| compound | space group | system | functional | E$_{vac}$ − E$_F$ [eV] |
|---|---|---|---|---|
| cubic ZrCu$_2$Ga (1 1 0) | Fm$\bar{3}$m, #225 | thickness t = 6.5 Å | r²SCAN+SOC | 4.39 |